According to DFT-PBE, a Cd substitutional on Al (Cd_Al) in AlO3Y in R-3c, #167 (on 1 of 8 sublattice sites) has a substitution energy E_sub of 8.47 eV.
According to MACE-MPA-0 (machine-learned potential), AsCo3Mn3Sb2 in P-62m, #189 has a cell volume per atom of 14.7 Å³ per atom.
At the RPBE level, a C substitutional on N (C_N) (site 5 of 6) in Al5N6Sc in Cm, #8 (on 1 of 18 sublattice sites) shows a total magnetization of the cell of 1 Bohr magnetons and a largest local spin magnetic moment μ_spin of 0.399 Bohr magnetons.
At the PET-MAD-S 1.6 (machine-learned potential) level, a P substitutional on C (P_C) in B1 CV (on 1 of 16 sublattice sites) shows a substitution energy E_sub of 1.45 eV.